First-principles data

At the GW (G₀W₀@r2SCAN) level, monoclinic O7 Sn1 Ti3 (space group #11) shows a quasiparticle weight at valence top of 0.76 and a quasiparticle weight at conduction bottom of 0.73.
According to r²SCAN, orthorhombic Cu1 Pd2 Sn1 (space group #51) has a states at the Fermi level per eV per atom of its element (Pd 4d) of 0.45, a states at the Fermi level per eV per atom of its element (Cu 3d) of 0.20, a states at the Fermi level per eV per atom of its element (Sn 5s) of 0.057 and a states at the Fermi level per eV per atom of its element (Sn 5p) of 0.78.
At the r²SCAN level, rhombohedral Be17 Hf2 (space group #166) shows a states at the Fermi level per eV per atom of its element (Hf 5d) of 0.44.
At the r²SCAN level, monoclinic BaV2O4(SeO3)2·H2O (space group #14) shows an energy of formation of -1.9 eV per atom.